DFT results

Within DFT-r2SCAN, BeIr2SrB in C2/c is found to have a bulk modulus of 137 GPa.